Simulation summary

With PBEsol, we obtain for the (100) face of yttrium scandium indium nitride YScInN<sub>3</sub> in C2/m (thickness t = 9.8 Å) an electron affinity of 2.46 eV. Calculations on the (100) face of indium gallium antimonide In<sub>2</sub>Ga<sub>3</sub>Sb<sub>5</sub> in Imm2 (thickness t = 4.4 Å) with r2SCAN yield a surface energy of 0.42 J/m2.